Simulation summary

Crystal; Symmetry; Method; Result
CuIn₅S₈; C2, #5; DFT (r2SCAN); "rms vibrational amplitude of Cu in the a direction at 298 K 0.148 angstrom; rms displacement of Cu along the b axis at 298 K 0.147 angstrom; square root of the c-axis mean-square displacement (MSD) of Cu at 298 K 0.143 angstrom; rms vibrational amplitude of In in the a direction at 298 K 0.121 angstrom; rms displacement of In along the b axis at 298 K 0.116 angstrom; square root of the c-axis mean-square displacement (MSD) of In at 298 K 0.117 angstrom"
TlCrF₄; C2/c, #15; r²SCAN+U; "rms vibrational amplitude of F in the a direction at 298 K 0.128 angstrom; rms displacement of F along the b axis at 298 K 0.120 angstrom; square root of the c-axis mean-square displacement (MSD) of F at 298 K 0.129 angstrom"
C₇H₇CoNO₆; C2/c, #15; r²SCAN+rVV10; "rms vibrational amplitude of O in the a direction at 298 K 0.127 angstrom; rms displacement of O along the b axis at 298 K 0.123 angstrom; square root of the c-axis mean-square displacement (MSD) of O at 298 K 0.177 angstrom"
SrNi₂Fe(PO₄)₃; Imma, #74; r²SCAN+U; "rms vibrational amplitude of O in the a direction at 298 K 0.083 angstrom; rms displacement of O along the b axis at 298 K 0.079 angstrom; square root of the c-axis mean-square displacement (MSD) of O at 298 K 0.079 angstrom"
ordered GaSe₀.₅S₀.₅; P3̄m1, #164; r²SCAN+rVV10; "square root of the c-axis mean-square displacement (MSD) of Ga at 298 K 0.115 angstrom; u_rms of Ga perpendicular to c at 298 K 0.106 angstrom; square root of the c-axis mean-square displacement (MSD) of Se at 298 K 0.122 angstrom; u_rms of Se perpendicular to c at 298 K 0.100 angstrom; square root of the c-axis mean-square displacement (MSD) of S at 298 K 0.123 angstrom; u_rms of S perpendicular to c at 298 K 0.097 angstrom"
K₃PtH₅; P4/mbm, #127; DFT (r2SCAN); "square root of the c-axis mean-square displacement (MSD) of K at 298 K 0.169 angstrom; u_rms of K perpendicular to c at 298 K 0.173 angstrom; square root of the c-axis mean-square displacement (MSD) of Pt at 298 K 0.123 angstrom; u_rms of Pt perpendicular to c at 298 K 0.133 angstrom; square root of the c-axis mean-square displacement (MSD) of H at 298 K 0.202 angstrom; u_rms of H perpendicular to c at 298 K 0.242 angstrom"
AgMnO₂; C2/m, #12; r²SCAN+U; "rms vibrational amplitude of Ag in the a direction at 298 K 0.128 angstrom; rms displacement of Ag along the b axis at 298 K 0.095 angstrom; square root of the c-axis mean-square displacement (MSD) of Ag at 298 K 0.089 angstrom; rms vibrational amplitude of Mn in the a direction at 298 K 0.080 angstrom; rms displacement of Mn along the b axis at 298 K 0.064 angstrom; square root of the c-axis mean-square displacement (MSD) of Mn at 298 K 0.088 angstrom"
BaFe₃(PO₄)₃; Imma, #74; r²SCAN+U; "rms vibrational amplitude of P in the a direction at 298 K 0.066 angstrom; rms displacement of P along the b axis at 298 K 0.065 angstrom; square root of the c-axis mean-square displacement (MSD) of P at 298 K 0.064 angstrom; rms vibrational amplitude of O in the a direction at 298 K 0.087 angstrom; rms displacement of O along the b axis at 298 K 0.085 angstrom; square root of the c-axis mean-square displacement (MSD) of O at 298 K 0.084 angstrom"
BaZnOSe; P3m1; DFT (r2SCAN); "square root of the c-axis mean-square displacement (MSD) of Se at 298 K 0.118 angstrom; u_rms of Se perpendicular to c at 298 K 0.099 angstrom"
double perovskite LiSm₂OsO₆; -; DFT (r2SCAN); "rms vibrational amplitude of Li in the a direction at 298 K 0.123 angstrom; rms displacement of Li along the b axis at 298 K 0.135 angstrom; square root of the c-axis mean-square displacement (MSD) of Li at 298 K 0.108 angstrom; rms vibrational amplitude of Sm in the a direction at 298 K 0.076 angstrom; rms displacement of Sm along the b axis at 298 K 0.068 angstrom; square root of the c-axis mean-square displacement (MSD) of Sm at 298 K 0.072 angstrom"
ordered W₀.₅Mo₀.₅F₃; R3̄, #148; r²SCAN+U; "square root of the c-axis mean-square displacement (MSD) of W at 298 K 0.078 angstrom; u_rms of W perpendicular to c at 298 K 0.087 angstrom; square root of the c-axis mean-square displacement (MSD) of Mo at 298 K 0.079 angstrom; u_rms of Mo perpendicular to c at 298 K 0.088 angstrom; square root of the c-axis mean-square displacement (MSD) of F at 298 K 0.131 angstrom; u_rms of F perpendicular to c at 298 K 0.123 angstrom"
Nd₂As₄O₉; P1̄, #2; DFT (r2SCAN); "rms vibrational amplitude of Nd in the a direction at 298 K 0.079 angstrom; rms displacement of Nd along the b axis at 298 K 0.073 angstrom; square root of the c-axis mean-square displacement (MSD) of Nd at 298 K 0.106 angstrom; rms vibrational amplitude of As in the a direction at 298 K 0.126 angstrom; rms displacement of As along the b axis at 298 K 0.097 angstrom; square root of the c-axis mean-square displacement (MSD) of As at 298 K 0.097 angstrom"
K₆MnTe₄; P6₃mc, #186; r²SCAN+rVV10; "square root of the c-axis mean-square displacement (MSD) of K at 298 K 0.194 angstrom; u_rms of K perpendicular to c at 298 K 0.169 angstrom; square root of the c-axis mean-square displacement (MSD) of Mn at 298 K 0.152 angstrom; u_rms of Mn perpendicular to c at 298 K 0.130 angstrom; square root of the c-axis mean-square displacement (MSD) of Te at 298 K 0.163 angstrom; u_rms of Te perpendicular to c at 298 K 0.141 angstrom"
D019 Fe₃Sn; P6₃/mmc, #194; DFT (r2SCAN); "square root of the c-axis mean-square displacement (MSD) of Fe at 298 K 0.080 angstrom; u_rms of Fe perpendicular to c at 298 K 0.095 angstrom; square root of the c-axis mean-square displacement (MSD) of Sn at 298 K 0.084 angstrom; u_rms of Sn perpendicular to c at 298 K 0.072 angstrom"
Hg3AsS4Br; P63mc; DFT (r2SCAN); "square root of the c-axis mean-square displacement (MSD) of Br at 298 K 0.148 angstrom; u_rms of Br perpendicular to c at 298 K 0.159 angstrom"
3R-molybdenum ditelluride; -; r²SCAN+rVV10; "square root of the c-axis mean-square displacement (MSD) of Mo at 298 K 0.086 angstrom; u_rms of Mo perpendicular to c at 298 K 0.077 angstrom; square root of the c-axis mean-square displacement (MSD) of Te at 298 K 0.090 angstrom; u_rms of Te perpendicular to c at 298 K 0.082 angstrom"
chondrodite Mg₅Si₂O₈F₂; -; DFT (r2SCAN); "rms vibrational amplitude of O in the a direction at 298 K 0.073 angstrom; rms displacement of O along the b axis at 298 K 0.067 angstrom; square root of the c-axis mean-square displacement (MSD) of O at 298 K 0.075 angstrom; rms vibrational amplitude of F in the a direction at 298 K 0.087 angstrom; rms displacement of F along the b axis at 298 K 0.088 angstrom; square root of the c-axis mean-square displacement (MSD) of F at 298 K 0.081 angstrom"
CaIn2P2; R-3m; r²SCAN+rVV10; "square root of the c-axis mean-square displacement (MSD) of Ca at 298 K 0.103 angstrom; u_rms of Ca perpendicular to c at 298 K 0.095 angstrom; square root of the c-axis mean-square displacement (MSD) of In at 298 K 0.090 angstrom; u_rms of In perpendicular to c at 298 K 0.097 angstrom; square root of the c-axis mean-square displacement (MSD) of P at 298 K 0.096 angstrom; u_rms of P perpendicular to c at 298 K 0.084 angstrom"
NaHoNiWO₆; P2₁, #4; r²SCAN+U; "rms vibrational amplitude of O in the a direction at 298 K 0.078 angstrom; rms displacement of O along the b axis at 298 K 0.078 angstrom; square root of the c-axis mean-square displacement (MSD) of O at 298 K 0.078 angstrom"
Fe₄OF₆; P4₂/nmc, #137; r²SCAN+U; "square root of the c-axis mean-square displacement (MSD) of Fe at 298 K 0.081 angstrom; u_rms of Fe perpendicular to c at 298 K 0.090 angstrom; square root of the c-axis mean-square displacement (MSD) of O at 298 K 0.085 angstrom; u_rms of O perpendicular to c at 298 K 0.084 angstrom; square root of the c-axis mean-square displacement (MSD) of F at 298 K 0.101 angstrom; u_rms of F perpendicular to c at 298 K 0.110 angstrom"
TlCdBr₃; Pnma, #62; r²SCAN+rVV10; "rms vibrational amplitude of Br in the a direction at 298 K 0.151 angstrom; rms displacement of Br along the b axis at 298 K 0.140 angstrom; square root of the c-axis mean-square displacement (MSD) of Br at 298 K 0.143 angstrom"
CaGa₂Se₂S₂; Cccm, #66; DFT (r2SCAN); "rms vibrational amplitude of Se in the a direction at 298 K 0.096 angstrom; rms displacement of Se along the b axis at 298 K 0.100 angstrom; square root of the c-axis mean-square displacement (MSD) of Se at 298 K 0.119 angstrom; rms vibrational amplitude of S in the a direction at 298 K 0.101 angstrom; rms displacement of S along the b axis at 298 K 0.130 angstrom; square root of the c-axis mean-square displacement (MSD) of S at 298 K 0.100 angstrom"
La₃AuGeSe₇; P6₃, #173; r²SCAN+rVV10; "square root of the c-axis mean-square displacement (MSD) of La at 298 K 0.092 angstrom; u_rms of La perpendicular to c at 298 K 0.091 angstrom; square root of the c-axis mean-square displacement (MSD) of Au at 298 K 0.113 angstrom; u_rms of Au perpendicular to c at 298 K 0.107 angstrom; square root of the c-axis mean-square displacement (MSD) of Ge at 298 K 0.081 angstrom; u_rms of Ge perpendicular to c at 298 K 0.095 angstrom"
orthorhombic calcium tin oxide; -; DFT (r2SCAN); "rms vibrational amplitude of O in the a direction at 298 K 0.080 angstrom; rms displacement of O along the b axis at 298 K 0.084 angstrom; square root of the c-axis mean-square displacement (MSD) of O at 298 K 0.080 angstrom"